Simulation summary

Compound; Space group; System; Method; Result
CuFe3O6; P21; -; DFT (r2SCAN); magnetic moment per atom 0.3 μB per atom
thallium selenite (Tl2SeO3); Cm; -; r2SCAN+rVV10; magnetic moment per atom 0.0 μB per atom
Cd3Si13P12Cl10; P3; -; r2SCAN+rVV10; volume per atom 23 Å³/atom
Hf3Ir2Pt7; P4/mmm; -; DFT (r2SCAN); ΔHf -1.1 eV/atom
Ca2ZrO4; Pbam; -; DFT (r2SCAN); "ρ 4.22 g/cm^3; energy relative to the most stable decomposition products -7 meV/atom; cohesion energy 6.53 eV/atom"
LaMg2Ni9; R-3m; -; DFT (r2SCAN); magnetic moment per atom 0.3 μB per atom
Nb3Hg; Pm-3n; -; DFT (r2SCAN); magnetic moment per atom 0.2 μB per atom
Cs3K2NaSb2; P3m1; -; DFT (PBE); "ρ 3.22 g/cm^3; energy relative to the most stable decomposition products 19 meV/atom; cohesion energy 1.69 eV/atom"
Sr2VReO6; Fm-3m; -; DFT (r2SCAN); magnetic moment per atom 0.0 μB per atom
LiCaH3; R-3c; -; DFT (r2SCAN); optical dielectric constant calculated with r2SCAN 4.46
Sr2CdF6; P-62m; -; hybrid DFT (HSE06); computed direct band gap 7.44 eV
NaZr2VF11; C2/m; kelvin: 600; PBEsol+DMFT on the frontier bands at 600 K, paramagnetic; "paramagnetic gap from DMFT on the frontier bands 6.2 eV; screened local moment along a single axis in paramagnetic frontier-band DMFT 3 Bohr magnetons; instantaneous local moment √⟨m_z²⟩ from DMFT for the frontier bands 3 Bohr magnetons"
BaSn; P212121; -; DFT (PBE); magnetic moment per atom 0.0 μB per atom
NbMoSe2I2; Imm2; -; r2SCAN+rVV10; "spin polarisation of the current along its most favourable direction 0.0 %; largest altermagnetic splitting between spin-up and spin-down bands 0.00 eV; mean altermagnetic spin-splitting energy ⟨ΔE⟩ 0.000 eV"
NbBS; P-6m2; -; r2SCAN+rVV10; magnetic moment per atom 0.0 μB per atom
PaTaO5; C2/c; -; DFT (r2SCAN); ΔHf -3.5 eV/atom